With ωB97M-V/C-PCM//B3LYP-D4, we obtain for the wet-etch step in which aqueous F⁻ breaks the Mo-O bond of the MoO3 cluster model MoO2(OH)-OMoO2OH (with 3 extra explicit water molecules and 1 M etchant, route where the new group first attaches to the metal) (remark: this method missed its lab check; the vibrations don't confirm a saddle; the metal has fewer neighbors than in many solids, so may react far more easily than its film; the metal may hold too few waters; ωB97M-V's barriers on metals are below measured ones; forms with a further bridge, which can be much lower, were left out) a Gibbs energy of activation at 25 °C taken as the largest increase from the reactants or any preceding minimum of 36.7 kJ mol⁻¹ and a decadic logarithm of the Eyring–Polanyi rate per bond in s⁻¹ at 25 °C with etchant at 1 mol dm⁻³ of 6.4.